{"compound": "KLiMnCl₆", "space_group": "P312, No. 149", "system": "(11-20) face, 12.5 Å film", "method": "PBEsol", "E_vac − E_CBM [eV]": 6.56}
{"compound": "Zr₂Ni₂Au", "space_group": "P4/mbm, No. 127", "method": "EAM (force field)", "remark": "doubtful: it relaxed to a cell whose proportions differ from the given one's by over 8%", "bulk modulus B [GPa]": 144}
{"compound": "Y₃PSe₂", "space_group": "P-3m1, No. 164", "method": "PET-OMat-S (machine-learned potential)", "C44 [GPa]": 61.44, "Hill-averaged Poisson ratio": 0.272, "longitudinal wave velocity of the polycrystalline aggregate [km/s]": 4.923, "transverse sound velocity vt of the polycrystalline aggregate [km/s]": 2.756, "Debye temperature (elastic) [K]": 318.3}
{"compound": "Ga₂Al₃As₃Sb₂", "space_group": "Imm2, No. 44", "system": "(100) face, 6.2 Å film", "method": "HSE06", "γ_surf [J/m^2]": 0.70}
{"compound": "HgTl₂SnI₄", "space_group": "C2/m, No. 12", "method": "PBEsol", "enthalpy of formation [eV atom⁻¹]": -0.61}
{"compound": "IrNi₃Si₂", "space_group": "Pmc2₁, No. 26", "system": "neutral Si vacancy (V_Si) (next to 1 Ir and 8 Ni), 24-atom cell, from the pure elements", "method": "PBEsol", "energy of formation [eV]": 3.42}
{"compound": "Rb₂TeCl₂Br₄", "space_group": "I4/m, No. 87", "system": "Al atom occupying a Te lattice site (Al_Te), 1 in 4", "method": "PET-OMat-S (machine-learned potential)", "substitutional energy [eV]": -2.53}
{"compound": "SrClBr", "space_group": "P4/nmm, No. 129", "system": "neutral Br-on-Cl antisite (Br_Cl), 24-atom cell", "method": "GW (G₀W₀@HSE06)", "theoretical width of the largest electronic gap close to EF [eV]": 6.526, "theoretical energy of the lowest unoccupied state relative to the highest occupied state [eV]": 6.526}
{"compound": "Ti₂Pd₂InSb", "space_group": "Fdd2, No. 43", "system": "neutral Ti vacancy (V_Ti), 24-atom cell, from the pure elements", "method": "PET-OMat-S (machine-learned potential)", "energy of formation [eV]": 2.19}
{"compound": "Pd₆Cu₅Ge", "space_group": "Immm, No. 71", "method": "r2SCAN", "cell parameter a [angstrom]": 4.232, "cell parameter along the b axis [angstrom]": 6.007, "c lattice constant [angstrom]": 12.68}
{"compound": "InGa₂", "space_group": "Fd-3m, No. 227", "system": "Hg atom occupying an In lattice site (Hg_In), 1 in 8", "method": "AM05", "remark": "doubtful", "near-Fermi-level density of states (DOS, window half-width ≈ 0.4 eV) [states/eV per atom]": 0.444}
{"compound": "BaMg₄In₈", "space_group": "C2/m, No. 12", "system": "neutral In-on-Mg antisite (In_Mg) (site 1 of 2), 26-atom cell, from the pure elements", "method": "r2SCAN", "energy of formation [eV]": 0.29}
{"compound": "TaWS₃Se", "space_group": "Pm, No. 6", "system": "2D sheet, 3 layers", "method": "r2SCAN+D3(BJ)", "near-Fermi-level density of states (DOS, window half-width ≈ 0.2 eV) [states/eV per atom]": 0.351}
{"compound": "Sc2Se3", "space_group": "R-3m", "system": "sheet, 3 layers", "method": "TASK", "E_vac − E_CBM [eV]": 4.57}
{"compound": "Hf2ZrTiSe8", "space_group": "C2/m", "system": "sheet, 1 layer", "method": "rVV10", "energy of cleavage [J/m^2]": 0.42}
{"compound": "BaCaRh4In2", "space_group": "P2/m", "method": "r2SCAN", "mean atomic volume [A^3/atom]": 24.5}